Task: estimate the DFT-r2SCAN result for Sc6AgTe2 [Pnma, no. 62].
Answer: elastic constant (C44) 42.0 GPa, elastic constant (C55) 36.9 GPa and elastic constant (C66) 53.7 GPa

Task: estimate the DFT-r2SCAN result for Y2TaPt4Ga3 [P-4m2, no. 115].
Answer: elastic constant (C11) 160 GPa, elastic constant (C12) 140 GPa, elastic constant (C13) 141 GPa, elastic constant (C33) 215 GPa, elastic constant (C44) 41.3 GPa and elastic constant (C66) 66.0 GPa

Task: estimate the DFT-r2SCAN result for HfTiN [Pmn21].
Answer: elastic constant (C44) 129 GPa, elastic constant (C55) 146 GPa and elastic constant (C66) 147 GPa

Q: What does DFT-r2SCAN give for BaIr4Ge6 [I-42m, no. 121] (remark: elastically unstable)?
A: The elastic constant (C11) is 262 GPa, the elastic constant (C12) is 71.1 GPa, the elastic constant (C13) is 90.3 GPa, the elastic constant (C33) is 306 GPa, the elastic constant (C44) is 87.6 GPa and the elastic constant (C66) is -18.9 GPa.

Task: estimate the r2SCAN+rVV10 result for Bi4Sb3Te [Pm].
Answer: elastic constant (C46) 14.9 GPa

Task: estimate the DFT-r2SCAN result for Hf2ZrFeCu2Al3 [Amm2, no. 38].
Answer: elastic constant (C11) 191 GPa, elastic constant (C12) 99.8 GPa, elastic constant (C13) 110 GPa, elastic constant (C22) 206 GPa, elastic constant (C23) 90.3 GPa and elastic constant (C33) 196 GPa

Task: estimate the r2SCAN+rVV10 result for C28H20Cl6FeN4 [P-1].
Answer: elastic constant (C45) 0.0 GPa, elastic constant (C46) 1.0 GPa and elastic constant (C56) 2.0 GPa

Q: What does DFT-r2SCAN give for BaCuInF7 [C2/c]?
A: The elastic constant (C11) is 129 GPa, the elastic constant (C12) is 48.7 GPa, the elastic constant (C13) is 42.4 GPa, the elastic constant (C22) is 119 GPa, the elastic constant (C23) is 38.6 GPa and the elastic constant (C33) is 50.6 GPa.

Task: estimate the DFT-r2SCAN result for Bi2TeO5 [P2_1/c, no. 14].
Answer: elastic constant (C11) 105 GPa, elastic constant (C12) 46.5 GPa, elastic constant (C13) 28.1 GPa, elastic constant (C22) 75.2 GPa, elastic constant (C23) 16.1 GPa and elastic constant (C33) 45.1 GPa

Q: What does r2SCAN+U give for V3Si2O8 [Pc]?
A: The elastic constant (C46) is -14.6 GPa.

Task: estimate the DFT-r2SCAN result for MgCu6Zn6 [Immm, no. 71].
Answer: elastic constant (C11) 182 GPa, elastic constant (C12) 69.3 GPa, elastic constant (C13) 80.6 GPa, elastic constant (C22) 223 GPa, elastic constant (C23) 61.8 GPa and elastic constant (C33) 202 GPa

Q: What does DFT-r2SCAN give for Mn4RhPd3 [Pmmm]?
A: The elastic constant (C11) is 230 GPa, the elastic constant (C12) is 135 GPa, the elastic constant (C13) is 61.4 GPa, the elastic constant (C22) is 214 GPa, the elastic constant (C23) is 133 GPa and the elastic constant (C33) is 233 GPa.